Calculated properties

Compound	Space group	System	Functional	Remark	Magnetic moment per atom [μB/atom]
Nb3VO8	Cmmm	-3% uniaxial strain along [010], other dimensions held	HSE06	not the ground state	0.3
CdMnTe2	Cm	+1.5% biaxial strain in the (001) plane	PBEsol0	-	0.0